First-principles data

| compound | system | method | remark | binding energy Eb of the germanium 3d5/2 level with respect to the vacuum level of the surface without adsorbates (calibrated to one measured line) [eV] | ΔBE(Ge 3d5/2) vs. the substrate peak [eV] |
|---|---|---|---|---|---|
| unpassivated germanium (100) in the p(2×2) tilted-dimer structure | surface Ge atom (bonded to 3 Ge, and to C and Al of the adsorbate; 0.4 Å below the adsorbate-free surface's top heavy atom) beside intact adsorbed AlMe3, coverage 0.78 × 10¹⁴ cm⁻² | PBEsol ΔSCF on r²SCAN+rVV10 geometries | its lab check passed, but had no case like this; a 3p hole stands in for the 3d one; at best metastable, as a reacted form is lower | 34.24 | 0.41 |